Simulation summary

Formula, Space group, Functional, Remark, Net moment [μB/atom], observed
LaY3O6, Ia-3, HSE, -, 0.0, -
Ag₂TaNbO₆, #123, HSE, -, 0.0, -
Rb₁₆K₇MgRh₈Cl₄₈, #8, HSEsol, the magnetic order is undecided, 0.0, -
CdBe4Te5, I-4, r²SCAN+rVV10, -, 0.0, -
O3-KCrS₂, -, r²SCAN+rVV10, the magnetic order is undecided, 0.8, -
V₃Zn, #223, r²SCAN, -, 0.0, -
Co₂NbSn, #225, r²SCAN, -, 0.7, saturation moment per atom = 0.172 μB
Sr₃Fe₂O₅, #71, r²SCAN+U, -, 0.0, -
Ba₃Nb₄O₁₂, #229, r²SCAN, -, 0.0, -
Hf₇MoO₁₆, #225, r²SCAN0, -, 0.0, -
Nb₅AlC₂, #71, r²SCAN, -, 0.0, -
IrF₃, #167, r²SCAN+rVV10, -, 0.0, -